Simulation summary

* IrAl (Pm-3m), free-standing 0.49 nm diameter [110] nanowire, 6 atoms per repeat, as Al3Ir3: PBEsol + non-self-consistent spin-orbit coupling on rescaled r²SCAN geometries (remark: functionals differ widely on its moments; its moments gain little, and may vanish with more k-points) DOS at E_F 0.477 states/(eV atom)
* hydrogen interstitial (H_i) in low-density amorphous InGaZnO4, density 4.75 g/cc, q = -1, d(H–In) = 1.76 Å, d_min(H···O) = 2.71 Å: r2SCAN (remark: a learned potential made the glass; this method's wavenumbers just missed their lab check) ω_max of H (harmonic) 1622 cm-1, Bader charge on H -0.37 e
* gas-phase reaction SiEtF3 → SiEtF2 + F: CCSD(T)//PBE0-D3(BJ) BDE at 298 K 687.4 kJ/mol
* gaseous Co(CO)2, name: dicarbonylcobalt: ωB97M-V//ωB97X-D3(BJ) (remark: unsure, as CCSD(T) disagrees) AIE 6.65 eV
* polar orthorhombic (Pca21) ZrO2 with Ta on 3.12% of the cation sites and N on 1.56% of the anion sites, stress-free, one quasi-random Zr31TaO63N cell, uniform polarization reversal with the polar and spacer layers swapping roles: HSE06 on r²SCAN+rVV10 geometries (remark: the band's highest image may be no saddle; another path to the same state is lower) computed E_gap (at the transition state) 5.27 eV
* adsorbed COOH on Ru(0001) with preadsorbed O at 11.8 atoms/nm², 1.02 nm² of surface per periodic cell: rev-vdW-DF2 nearest surface Ru distance from adsorbate O 2.12 Å, nearest surface Ru distance from adsorbate C 2.08 Å, maximum O-C bond length within the adsorbate 1.31 Å, d_O–H of the adsorbed species 0.99 Å
* a free-standing (110) film of 6 cation layers cut from tetragonal (P42/nmc) HfO2, indexed on a 3.6 × 3.6 × 5.2 Å cell, with 4 H2O taken up on each face per 26 Å² cell: LDA on r²SCAN+rVV10 geometries (remark: not checked against measurements; some molecules are loosely bound and turn easily; sensitive to the arrangement of H) magnitude of the vacuum-level step across the film 0.01 eV
* OH-terminated α-cristobalite SiO2(101), 4.9 single SiOH/nm², reaction O-AlMe2* + NH3 → O-AlMe(NH2)* + CH4 (co-reactant's ligand exchange; following O-H* + AlMe3 → O-AlMe2* + CH4; the grafted Al is bonded to one O and one OH of the surface), cell cross-section 1.63 nm² parallel to the surface: HSE06-D3(BJ)//r²SCAN+rVV10 (remark: not checked against measurements) reactant adsorption energy (negative if bound) -1.05 eV, best-site reaction energy including product desorption, from separated reactants to separated products (best of the sites found) -1.17 eV, energy of reaction from isolated reactants to adsorbed products, before any product desorbs -0.60 eV
* gas-phase reaction Ta(CH3)3Cl2 → Ta(CH2)(CH3)Cl2 + CH4: CCSD(T)//PBE0-D3(BJ) (remark: the same calculation in ωB97M-V missed its lab check on main-group barriers) ΔH‡(298 K), single step 151.8 kJ/mol
* HfF4(100) + 1 HfF4 unit, reaction HfCl* + 3 F* → HfF3Cl(g) at the added Hf atom (originally bonded to 6 F), simulation cell with a 1.52 nm² cross-section parallel to the surface: HSE06-D3(BJ)//r²SCAN+rVV10 (remark: not checked against measurements) desorption energy of the volatile etch product 1.64 eV
* amorphous In-Zn-O with In:Zn = 1:2, In atom (neighbours O at 2.05, 2.13, 2.15, 2.15 and 2.20 Å; nearest metal Zn at 2.93 Å; 3.23 Å from the defect) at an O vacancy holding two H (charge +1; as two H on metals; the missing O was bonded to 1 In and 3 Zn; nearest metals Zn at 1.7 Å, In at 1.9 Å, Zn at 2.2 Å, Zn at 2.7 Å and In at 3.2 Å): r2SCAN (remark: a learned potential made the glass; this method's Ga and In couplings were 30 to 70% too small in two measured radicals; the isotropic part lacks core polarization; this form is never the stable one in HSE06) isotropic hyperfine constant A_iso of ¹¹⁵In -24.5 MHz, smallest-magnitude principal value of the ¹¹⁵In hyperfine tensor -22.9 MHz, ¹¹⁵In hyperfine coupling tensor principal component (intermediate in magnitude) -24.8 MHz, strongest principal hyperfine coupling to the indium-115 nucleus -25.7 MHz
* intermediate in the aqueous cleavage of the Si-C bond of Si(OH)F2-CH3 (a cluster model of a low-k organosilicate) by F⁻, 3 further explicit waters, etchant at 1 mol/L, associative path; at this point: adduct: B3LYP-D4/C-PCM interatomic distance r(Si-C) for the bond to the departing group 1.865 Å
* BH3* → BH2* + H* on Mo(110) precovered with 8.9 Cl/nm², 1.12 nm² of surface per periodic cell: RPBE//rev-vdW-DF2 (remark: any barrier to entering the layer is left out) transition-state energy referenced to the vapour-phase reactant 0.00 eV
* amorphous 1:4:1 indium-gallium-zinc oxide, O atom (bonded to 3 Ga; to 3 Ga and 1 Zn without the defect; 2.95 Å from the defect) at an O vacancy holding two H (charge 0; as two H on metals; the missing O was bonded to 1 In and 2 Ga; nearest metals Ga at 2.1 Å, Ga at 2.4 Å, In at 2.5 Å, Ga at 2.9 Å and Ga at 3.3 Å): LAK on r²SCAN geometries (remark: such values missed their lab check; a learned potential made the glass) nuclear quadrupole coupling constant C_Q of ¹⁷O 3.80 MHz
* OH- and NH-terminated β-Si3N4(0001) (6.0 OH/nm², 6.0 NH/nm²), reaction O-H* + Hf(OtBu)4 → O-Hf(OtBu)3* + tBuOH (Hf(OtBu)4 = tetrakis(tert-butoxo)hafnium), at a gas pressure of 10 Pa, in a 1.50 nm² simulation cell: transition-state theory on optB88-vdW//r²SCAN+rVV10 (remark: r2SCAN+rVV10 missed its lab check on sticking probabilities; the slab has a lower form) E_a(from adsorbed state, 250 °C) in the Arrhenius rate law 0.36 eV, log k (base 10, k in s⁻¹) for the surface reaction from the adsorbed state at 250 °C 7.3, lg(k_rev/s⁻¹), T = 250 °C 3.7, log10 of the fraction of impinging molecules that react at 250 °C -2.0
* Ru7B3 (P63mc), r2SCAN structure: HSE06 + Boltzmann transport with a constant mean free path (remark: not checked against measurements) transverse orbital magnetoresistance Δρ/ρ at Bλ = 100 T nm (averaged over three axes) 3.4 %, transverse orbital magnetoresistance Δρ/ρ at Bλ = 1000 T nm (averaged over three axes) 67 %, longitudinal orbital MR ratio [ρ(B) − ρ(0)]/ρ(0) at Bℓ = 100 T nm, three-axis mean 1.5 %, longitudinal orbital MR ratio [ρ(B) − ρ(0)]/ρ(0) at Bℓ = 1000 T nm, three-axis mean 22 %
* tetragonal LaPd2Si2 (I4/mmm), r2SCAN-relaxed structure: r²SCAN with spin–orbit coupling specific Sharvin conductance, (001) plane 0.726 ×10¹⁵ S/m², specific Sharvin conductance, (100) plane 0.519 ×10¹⁵ S/m², specific Sharvin conductance, (110) plane 0.511 ×10¹⁵ S/m², specific Sharvin conductance, (101) plane 0.579 ×10¹⁵ S/m², specific Sharvin conductance, (111) plane 0.542 ×10¹⁵ S/m²
* H-terminated Si(100)-(2×1) (one H per dimer atom), etch step (*Si)2(*SiH)SiBr + H2O(g) → (*Si)2SiBr(OH) + *SiH2 (H2O breaking the Si-Si dimer bond), computational cell spanning 1.18 nm² in the surface plane: transition-state theory on HSE06-D3(BJ)//r²SCAN+rVV10 with a ωB97M-V cluster correction (remark: r2SCAN+rVV10 missed its lab check on barriers) log₁₀[r(1 Torr, 25 °C)/s⁻¹] for reaction from the gas phase (r per free site) -18.7, log₁₀[r(1 Torr, 250 °C)/s⁻¹] for reaction from the gas phase (r per free site) -9.8, log₁₀[r(1 Torr, 600 °C)/s⁻¹] for reaction from the gas phase (r per free site) -4.8, log base 10 of the per-second reaction rate constant of the adsorbed species at 25 °C -12.7, log base 10 of the per-second reaction rate constant of the adsorbed species at 250 °C -2.4
* bare W(110), reaction Hf(NMe2)4 → C8H23HfN4* + H* (by C-H scission; Hf(NMe2)4 = tetrakis(dimethylamido)hafnium) at a full inhibitor layer of hexafluoroacetylacetone (enol) (bound by Hhfac → C5HO2F6* + ½ H2; 2.0 per nm²), 1.48 nm² cell, gas at 10 Pa: transition-state theory on r²SCAN+rVV10 (remark: not checked against measurements; the inhibitors move aside, over an unknown barrier; with estimated vibrations) E_a(from adsorbed state, 250 °C) in the Arrhenius rate law 0.30 eV, log10 of the attempt frequency for reaction from the adsorbed state in s⁻¹ at 250 °C 8.5, log k (base 10, k in s⁻¹) for the surface reaction from the adsorbed state at 250 °C 5.6, log10 of the fraction of impinging molecules that react at 250 °C -4.2
* t-Hf0.5Zr0.5O2 (space group P42/nmc) co-doped with 12.5% Al and 6.25% Ce on cation sites plus 3.12% compensating V_O per O site, zero external stress, random alloy modelled by one Hf13Zr13Al4Ce2O62 SQS: r²SCAN+rVV10 (remark: the tetragonal cell is distorted, and is tetragonal only on average) average effective coordination number of Ce 7.4, average bond length of Ce 2.307 Å, average effective coordination number of O 3.0, average bond length of O 2.087 Å
* amorphous Al2O3 with 7.2 OH per nm², F atom (in a molecule with no bond to the surface; bonded to S; F-S 1.55 Å; one of 2 alike) of intact adsorbed SF4, coverage 0.90 per nm²: r²SCAN+rVV10 (remark: one small patch, and a learned potential made the glass; the surface is metastable, as it has a lower form; partly dissociated, with a bond stretched by over 18%; at best metastable, as a reacted form is lower) height above the topmost non-hydrogen atom of the adsorbate-free surface 1.2 Å
* electron-induced heterolytic cleavage SiI3 → SiI2⁺ + I⁻ in the gas phase: r²SCAN-D4//ωB97X-D3(BJ) (remark: not checked against measurements) reaction threshold energy from thermochemistry at 0 K 7.27 eV
* Cu(111) (clean surface), reaction [C5H7O2]* + HfCp(NMe2)3 → NMe2* + [C5H7O2]Hf(C5H5)(NMe2)2* (HfCp(NMe2)3 = (cyclopentadienyl)tris(dimethylamido)hafnium) at a full inhibitor layer of acetylacetone (enol) (bound by Hacac → C5H7O2* + ½ H2; 2.7 per nm²), cell footprint 1.48 nm²: r²SCAN+rVV10 (remark: an unconfirmed saddle) Hf–O distance between the reacting atoms in the transition state 2.12 Å, Hf–N distance between the reacting atoms in the transition state 3.07 Å, N–Cu distance between the reacting atoms in the transition state 2.01 Å
* Mo(110) under a methylated silica monolayer that faces it with 2 methyl groups and 2 hydroxyl groups per Si8O12 cell, model low-k dielectric: rev-vdW-DF2 (remark: not checked against measurements; an idealized interface) W_adh 0.217 J m-2